Computed values

Formula & Case & Method & Remark & Result \\
\hline
amorphous In-Zn oxide (In:Zn = 1:5) & Zn atom (neighbours O at 1.87, 1.94, 1.95 and 2.41 Å; nearest metal Zn at 2.58 Å; 2.34 Å from the defect) at an O vacancy (charge +2; the missing O was bonded to 1 In and 3 Zn; nearest metals Zn at 2.2 Å, In at 2.3 Å, Zn at 2.3 Å, Zn at 2.5 Å and Zn at 3.3 Å) & r²SCAN ΔSCF & not checked against measurements; a learned potential made the glass; without the cell's charged background, about 0.2 eV higher per unit of positive charge & core-level Zn 2p binding-energy shift (relative to its element's mean in the defect-free film) 0.52 eV \\
amorphous In-Ga-Zn oxide (In:Ga:Zn = 10:1:1) & Zn atom (neighbours O at 1.91, 2.02, 2.06, 2.17 and 2.30 Å; nearest metal In at 3.16 Å), defect-free, quenched sample 5 & r²SCAN ΔSCF & not checked against measurements; a learned potential made the glass & core-level Zn 2p binding-energy shift (relative to its element's mean in the defect-free film) -0.24 eV \\
amorphous oxide with a metal composition of In:Ga:Zn = 1:1:2 & Zn atom (neighbours O at 2.00, 2.07, 2.15 and 2.34 Å; H at 1.64 Å; nearest metal In at 3.02 Å; 1.64 Å from the defect) at an O vacancy holding one H (charge -1; as H on metal; the missing O was bonded to 1 In and 3 Zn; nearest metals Zn at 1.7 Å, In at 1.8 Å, Zn at 2.2 Å, Zn at 2.5 Å and Zn at 3.5 Å) & LAK ΔSCF on r²SCAN geometries & not checked against measurements; a learned potential made the glass; it may ionize in a larger cell; metals trap two of the electrons, and in HSE06 such forms are almost never as stable as charge +1; without the cell's charged background, about 0.2 eV higher per unit of positive charge & core-level Zn 2p binding-energy shift (relative to its element's mean in the defect-free film) 0.08 eV \\
zinc blende ZnSe & selenium divacancy, charge +2, atom: Zn with 3 Se at 2.36 to 2.38 Å, 3.1 Å from the defect & HSE06 ΔSCF on r²SCAN geometries & such values missed their lab check, which had only other elements & core-level Zn 2p binding-energy shift (relative to the perfect crystal) 1.25 eV \\
amorphous oxide with a metal composition of In:Ga:Zn = 2:1:2 & metal atom (of those within 4 Å) whose 1s level changes most at an O vacancy (charge +2) & LAK ΔSCF on r²SCAN geometries & not checked against measurements; a learned potential made the glass; without the cell's charged background, about 0.2 eV higher per unit of positive charge; some sites include a lasting rearrangement of the glass & core-level Zn 2p binding-energy shift (relative to its element's mean in the defect-free film, mean over the 3 sites where it's bonded to 3 O) 0.92 eV; core-level Zn 2p binding-energy shift (relative to its element's mean in the defect-free film, mean over the 9 sites where it's bonded to 4 O) 0.08 eV \\
amorphous oxide with a metal composition of In:Ga:Zn = 3:2:1 & Zn atom (neighbours O at 1.93, 1.99, 2.01 and 2.06 Å; nearest metal Ga at 2.86 Å), non-defective cell, melt-quench realization 4 & r²SCAN ΔSCF & not checked against measurements; a learned potential made the glass & core-level Zn 2p binding-energy shift (relative to its element's mean in the defect-free film) 0.13 eV \\
amorphous oxide with a metal composition of In:Ga:Zn = 5:1:3 & Zn atom (neighbours O at 1.94, 1.95 and 1.97 Å; H at 1.66 Å; nearest metal Zn at 2.77 Å; 1.66 Å from the defect) at an O vacancy holding two H (charge 0; as two H on metals; the missing O was bonded to 2 In and 2 Zn; nearest metals In at 2.1 Å, Zn at 2.3 Å, In at 2.4 Å, Zn at 2.6 Å and Zn at 3.7 Å) & r²SCAN ΔSCF & not checked against measurements; a learned potential made the glass & core-level Zn 2p binding-energy shift (relative to its element's mean in the defect-free film) 0.28 eV \\
amorphous Ga-Zn-O with Ga:Zn = 1:5 & Zn atom (with a share of the trapped electrons; neighbours O at 1.92, 1.97 and 2.11 Å; nearest metal Zn at 2.38 Å; 1.75 Å from the defect) at an O vacancy (charge 0; the missing O was bonded to 4 Zn; nearest metals Zn at 1.6 Å, Zn at 1.7 Å, Zn at 1.9 Å, Zn at 2.4 Å and Zn at 3.1 Å) & LAK ΔSCF on r²SCAN geometries & not checked against measurements; a learned potential made the glass & core-level Zn 2p binding-energy shift (relative to its element's mean in the defect-free film) -0.67 eV \\